Computed values

Calculations on a surface Ru atom (bonded to 9 Ru, and to Si of the adsorbate; 1.2 Å below the adsorbate-free surface's top heavy atom) beside reacted Si(nPr)Cl3 (split into C3H7ClSi (on O and Ru) and 2 × Cl (on Ru)) on Ru(0001) with a quarter monolayer of atomic oxygen adsorbed at hcp hollows in a (2×2) arrangement (adsorption density 0.99 nm⁻²) with r2SCAN ΔSCF on r2SCAN+rVV10 geometries (remark: its lab check passed, but had no case like this; other products may be lower) yield a binding energy of the Ru 3d5/2 photoemission line (zero at the Fermi level, calibrated using one measured line) of 279.67 eV, a Ru 3d5/2 chemical shift referenced to the substrate's own Ru 3d5/2 line of -0.32 eV, a Ru 3d5/2 initial-state shift vs. the substrate line of -0.40 eV and a screening component of the substrate-referenced ruthenium 3d5/2 binding-energy shift of 0.08 eV.